| formula | symmetry | case | functional | remark | result | measured |
|---|---|---|---|---|---|---|
| Zn4SeTe3 | Pmm2 | - | PET-OMAD-S+D3(BJ) (machine-learned potential) | - | volume 25.6 Å³/atom | - |
| InAlN2 | Cm | +1.5% biaxial strain in the (001) plane, other dimensions held | DFT (PBEsol) | - | average electron effective mass 0.15 mₑ | - |
| rutile MgF2 | P42/mnm | +1.5% biaxial strain in the (001) plane | PET-MAD-S 1.6 (machine-learned potential) | - | strain energy Es 2.970 meV/atom; avg. in-plane stress (+ = tension) 2.870 GPa | - |
| CdSeMoO6 | - | nanosheet | r2SCAN meta-GGA | - | electron affinity χ 5.11 eV | - |
| AlInCuCr | P4mm | - | DFT (PBE) | not the ground state | volume 15.6 Å³/atom | - |
| MoWP2I2 | Pmc21 | +1% uniaxial strain along [001] | r2SCAN+D3(BJ) | - | distance from W to its farthest first-shell neighbor 3.033 Å; average transverse strain -0.315 % | - |
| Sn2ZrMg3O9 | P-3m1 | - | DFT (PBE) | - | lowest optical-branch frequency at the BZ center (negative for an imaginary mode) -254.7 cm^-1 | - |
| MnSi | P63/mmc | - | DFT (PBEsol) | - | density of states within about 0.2 eV of the Fermi energy 0.825 states/eV per atom; Fermi velocity averaged over the Fermi surface 3.331 10⁵ m/s; spin polarization P close to the Fermi level -27.27 %; highest spin magnetic moment among all atomic sites 2.442 μ_B | MnSi (B20, P213): ordered moment 0.4 μB (for Mn, approximate, helical ordered state) |
| NaLiTa2S6 | R32 | at 15 GPa | DFT (PBEsol) | - | volume 17.1 Å³/atom | - |
| 2H-SnS2 | - | at 4.5 GPa | PBE+D3(BJ) | - | lowest optical-branch frequency at the BZ center (negative for an imaginary mode) 213.9 cm^-1; direction-averaged optical dielectric constant 9.873 | SnS2 (P-3m1) at ambient pressure: electronic permittivity 7.6 (in the basal plane, infrared reflectivity) |
| γ-Si3N4 | Fd-3m | at 3 GPa | HSE06@PBE | - | theoretical minimum direct energy gap 4.806 eV | Si3N4 (γ, spinel, Fd-3m) at ambient pressure: band gap 5.05 eV (direct) |
| TiCoAgAl | P4mm | -1.2% biaxial strain in the (001) plane | MACE-MPA-0 (machine-learned potential) | - | volume 14.5 Å³/atom | - |
| hcp Ni | P63/mmc | spins alternating (0001) planes | revTPSS | doubtful: the average over energy may be far from the value at the Fermi level itself, and can even change the other way | density of states within about 0.4 eV of the Fermi energy 2.081 states/eV per atom | - |
| Ga3Al4As7 | R3m | R3m order with 43% unlike pairs | GFN1-xTB (tight binding) | - | volume 22.6 Å³/atom | - |
| WNb3O8 | Cmmm | - | r2SCAN meta-GGA | doubtful | average of the 6 shortest interatomic distances from the W site 1.996 Å | - |
| GeO2 | P42/nmc | - | PBE+D3(BJ) | - | enthalpy of formation -1.50 eV per atom | GeO2 (phase not stated): formation enthalpy -128.6 kcal/mol (298 K) |